DFT results

At the r2SCAN+rVV10 level, a cluster of 2 iron atoms on a bare (10-10)-oriented wurtzite ZnO substrate (most stable isomer lying flat on the surface) shows a shortest Fe-Fe distance within the cluster of 2.84 Å, a shortest distance to a surface O atom of 1.99 Å, a net Bader charge on the cluster of 1.39 e, a net Hirshfeld spin moment on the cluster of 6.7 μB and an adhesion energy against the free cluster frozen in this shape (positive if bound) of 4.49 eV.
At the PBEsol level, a 6-atom Fe cluster on Ti(0001) (lowest flat-lying form) (remark: includes a change of the slab's own moment; the program warned about an electronic state; the slab's magnetism may be an artefact; its magnetic state differs between methods) shows a shortest Fe-Fe distance within the cluster of 2.36 Å, a shortest distance to a surface Ti atom of 2.21 Å, a net Hirshfeld spin moment on the cluster of 9.3 μB and an adhesion energy against the free cluster frozen in this shape (positive if bound) of 19.68 eV.